First-principles data

* Ba3InGe (Fmmm, #69): DFT-r2SCAN magnitude of CQ(Ge) 56.8 MHz, frequency of the uppermost Ge NQR line 9.46 MHz
* ScNi2Sn (P63/mmc): DFT-r2SCAN shear modulus μ 57.3 GPa, E-modulus 151 GPa, Poisson coefficient 0.32, density ρ 7.56 g/cc, modulus of hydrostatic compression 137 GPa, elastic anisotropy index Aᵁ 0.66
* Rh2Pt5 (C2/m, #12): DFT-r2SCAN mean Bader charge on rhodium atoms 0.27 e, mean Bader charge on platinum atoms -0.11 e
* CaNiAs2O7 (P21/c): r²SCAN+U largest sphere-integrated spin magnetic moment 1.70 Bohr magnetons, energy difference E_non-AM − EAM between the most stable non-altermagnetic and altermagnetic orders -1.6 meV per magnetic atom
* CsSb (P212121): r²SCAN+rVV10 heat of formation -0.6 eV/atom
* Cu2MnTi3S8 (R-3m, #166): r²SCAN + spin-orbit coupling magneto-crystalline anisotropy energy density K_MCA 0.050 MJ/m³, magnetocrystalline anisotropy energy 0.079 meV per magnetic atom, magnetic anisotropy field HK 0.57 T, magnetic hardness parameter κ 1.13, theoretical maximum energy product 10 kJ/m³, spin magnetization 0.22 T
* Y2CoNi3 (R-3m): DFT-r2SCAN log-log slope of magnetic moment versus volume 2.19, modulus of hydrostatic compression 118 GPa
* WMo3Cr4 (Pmmm, #47): DFT-r2SCAN imaginary part of the dielectric constant due to interband transitions at 3 eV 29, imaginary part of the dielectric constant due to interband transitions at 5 eV 17
* BaCaAuBi (F-43m): r²SCAN+rVV10 heat of formation -0.9 eV/atom
* R-12 (Fdd2, #43): r²SCAN+rVV10 compression modulus 9 GPa
* Nb10Si6C (P-31m, #162): DFT-r2SCAN real dielectric function ε1(633 nm) 0.55, ε″(633 nm) 26
* Co2Nb2O7 (C2/m, #12): r²SCAN+U hole effective mass along the b axis 3.6 m0, hole eff. mass (c direction) 9.6 m0, hole effective mass along a* 16 m0
* C12H11CuIN3S2 (P-1, #2): r²SCAN+rVV10 number of electrons in occupied 3d states per Cu atom 9.8, occupied Cu 3d band center relative to the valence band maximum -1.08 eV, number of electrons in occupied 2p states per C atom 2.6, occupied C 2p band center relative to the valence band maximum -6.45 eV, number of electrons in occupied 2p states per N atom 3.3, occupied N 2p band center relative to the valence band maximum -5.32 eV
* Ba4AuTe3 (Pmmm, #47): r²SCAN+rVV10 maximum ρλ over the transport axes 75.8 ×10⁻¹⁶ Ω m², degree of spin polarization of the current 67 %
* SrMg2PtSi (I4mm, #107): DFT-r2SCAN elastic tensor component C11 111 GPa, elastic tensor component C12 24.6 GPa, elastic tensor component C13 51.1 GPa, elastic tensor component C33 110 GPa, elastic tensor component C44 29.8 GPa, elastic tensor component C66 33.3 GPa
* FrTlI2 (R-3m, #166): DFT-HSE06 theoretical smallest direct band-gap energy Eg,dir 3.86 eV, theoretical E_gap with SO coupling 3.34 eV, theoretical SOC-corrected minimum direct gap 3.46 eV